Simulation summary

clean copper (111) surface, tricarbonyl(trimethylenemethane)ruthenium adsorbed on a full inhibitor layer of octylphosphonic acid (bound by OctPO3H2 → PC8H18O3* + ½ H2; 5.4 per nm²), less one molecule per cell,, 10 Pa gas pressure, 1.48 nm² cell by transition-state theory on rev-vdW-DF2//r2SCAN+rVV10 (remark: not checked against measurements; the reference layer relaxed to a lower form; with estimated vibrations) -> lg θeq for molecular adsorption at 250 °C, with no reactions considered -11.3
amorphous SiO2 with 4.1 OH per nm², Co(CO)3(NO) adsorbed, 1.45 nm² cell, gas at 10 Pa by transition-state theory on rev-vdW-DF2//r2SCAN+rVV10 (remark: not checked against measurements; one patch of a glass that a learned potential made; the slab has a lower form) -> lg θeq for molecular adsorption at 250 °C, with no reactions considered -8.8
amorphous MoO3 surface bearing 4.1 OH groups per square nanometer, a model of the native oxide on Mo metal, reaction Ru(PhEt)(Et-chd) → C16H21Ru* + H* (by C-H scission; Ru(PhEt)(Et-chd) = (1-ethyl-1,4-cyclohexadiene)(ethylbenzene)ruthenium), A = 1.46 nm² per cell by r2SCAN+rVV10 (remark: this method missed its lab check on barriers; a lower path may exist; from a constrained structure, not a true saddle; its electronic state is in doubt; one patch of a glass that a learned potential made) -> activation barrier from the adsorbed state 1.67 eV, energy of the transition state with respect to the separated reactants -0.66 eV
clean tungsten (110) surface, triethylaluminium adsorbed on a full inhibitor layer of aniline (bound by aniline → C6H6N* + ½ H2; 2.7 per nm²), 10 Pa gas pressure, 1.48 nm² cell by transition-state theory on optB88-vdW//r2SCAN+rVV10 (remark: not checked against measurements; with estimated vibrations) -> lg θeq for molecular adsorption at 250 °C, with no reactions considered -2.5
hydroxylated monoclinic HfO2(-111), with 2.3 terminal OH and 2.3 bridging OH per nm², reaction Mo(CO)6 → MoC6O6* (in which the surface's O-H bond parts), 1.31 nm² cell by optB88-vdW//r2SCAN+rVV10 (remark: not checked against measurements) -> ΔE_rxn (separated reactants → adsorbed products) -0.94 eV
bare Ru(0001), HfCl4 adsorbed on a full inhibitor layer of (dimethylamino)dimethyl(3,3,3-trifluoropropyl)silane (bound by SiMe2(C2H4CF3)(NMe2) → SiC7H15NF3* + ½ H2; 1.9 per nm²), less one molecule per cell,, 1.57 nm² cell by transition-state theory on r2SCAN+rVV10 (remark: not checked against measurements; with estimated vibrations) -> Arrhenius Ea for molecular desorption at 250 °C 3.14 eV, base-10 logarithm of the Arrhenius A factor for non-dissociative desorption in s⁻¹ at 250 °C 17.6, lg(k_des/s⁻¹), molecular desorption, T = 150 °C -19.8, lg(k_des/s⁻¹), molecular desorption, T = 250 °C -12.6, lg(k_des/s⁻¹), molecular desorption, T = 350 °C -7.8
amorphous Al2O3 with 7.2 OH per nm², reaction O-[C3H9Si]* + MoO2(acac)2 → O-MoO(acac)2(O[C3H9Si])* (MoO2(acac)2 = bis(acetylacetonato)dioxomolybdenum) at a full inhibitor layer of (dimethylamino)trimethylsilane (bound by SiMe3(NMe2) + H* → SiC3H9* + C2H7N; 2.7 per nm²), 1.11 nm² cell, gas at 10 Pa by transition-state theory on rev-vdW-DF2//r2SCAN+rVV10 (remark: not checked against measurements; one patch of a glass that a learned potential made; the product can fall back, so it assumes a further step that takes 1 s; the slab has a lower form; with estimated vibrations) -> log10 of net reaction events per site per second at 150 °C, disregarding competing reactions -23.4, log10 of net reaction events per site per second at 250 °C, disregarding competing reactions -22.3, log10 of net reaction events per site per second at 350 °C, disregarding competing reactions -21.6
clean TiN (100) facet, tricarbonyl(trimethylenemethane)ruthenium adsorbed on a full inhibitor layer of methanesulfonic acid (bound by MeSO3H → CH3SO3* + ½ H2; 5.6 per nm²), less one molecule per cell,, 10 Pa gas pressure, 1.78 nm² cell by transition-state theory on r2SCAN+rVV10 (remark: not checked against measurements; its electronic state is in doubt; with estimated vibrations) -> lg θeq for molecular adsorption at 250 °C, with no reactions considered -6.6
amorphous Si3N4 with 4.3 F and 4.3 NH per nm², bis(ethylcyclopentadienyl)ruthenium adsorbed, 1.16 nm² cell, gas at 10 Pa by transition-state theory on optB88-vdW//r2SCAN+rVV10 (remark: not checked against measurements; crowded by its periodic images; one patch of a glass that a learned potential made; the slab has a lower form) -> lg θeq for molecular adsorption at 250 °C, with no reactions considered -3.9
Cu native-oxide surrogate, Cu2O(100) with 5.6 bridging OH per square nanometer, reaction O-H* + MoO2(acac)2 → O-MoO(OH)(acac)2* (MoO2(acac)2 = bis(acetylacetonato)dioxomolybdenum), 10 Pa gas pressure, 1.43 nm² cell by transition-state theory on optB88-vdW//r2SCAN+rVV10 (remark: r2SCAN+rVV10 missed its lab check on sticking probabilities; a higher saddle may lie on the way; an unconfirmed saddle; crowded by its periodic images; from a constrained structure, not a true saddle; the product can fall back, so it assumes a further step that takes 1 s; with estimated vibrations) -> log10 of net reaction events per site per second at 150 °C, disregarding competing reactions -0.3, log10 of net reaction events per site per second at 250 °C, disregarding competing reactions -2.4, log10 of net reaction events per site per second at 350 °C, disregarding competing reactions -4.7, log10 of net reaction events per site per second at 450 °C, disregarding competing reactions -6.4
amorphous WO3, OH coverage 4.1 nm⁻² (native WOx model), reaction MoCl5 → MoCl4* + Cl* at a full inhibitor layer of ethanol (bound by EtOH + OH* → C2H5O* + H2O; 3.4 per nm²), 10 Pa gas pressure, 1.46 nm² cell by transition-state theory on rev-vdW-DF2//r2SCAN+rVV10 (remark: not checked against measurements; one patch of a glass that a learned potential made; with estimated vibrations) -> lg(k/s⁻¹) for the reaction starting from the adsorbed state, 400 °C 11.7